ZnInTe (P3m1) by r²SCAN+rVV10 -> formation energy -0.28 eV/atom
VCuSi (P-62m) by DFT (r2SCAN) -> formation energy -0.31 eV/atom
TiGe2N4 (P63/mmc), spin-unpolarized by DFT (r2SCAN) -> formation energy -0.54 eV/atom
Ca2ZrO3 (R-3) by DFT (r2SCAN) -> formation energy -3.02 eV/atom
CdMoTe2 (Cm) by r²SCAN+rVV10 -> formation energy -0.32 eV/atom
Ru4C (R-3m) by DFT (r2SCAN) -> formation energy 0.09 eV/atom
Sr2CdO2I2 (P21/c) by r²SCAN+rVV10 -> formation energy -2.10 eV/atom
Fe7Al (Pm-3) by DFT (r2SCAN) -> formation energy 0.00 eV/atom
TaSi2 (tantalum disilicide) (Fddd), spin-unpolarized by DFT (r2SCAN) -> formation energy -0.43 eV/atom; vs measured: TaSi2 (C40, P6222): formation enthalpy = -28 kcal/mol
Al3O4 (C2/m) by DFT (r2SCAN) -> formation energy -3.07 eV/atom
NbPd3Te3 (Pmmn) by r²SCAN+rVV10 -> formation energy -0.44 eV/atom
MnOs2B (R3m) by DFT (r2SCAN) -> formation energy -0.09 eV/atom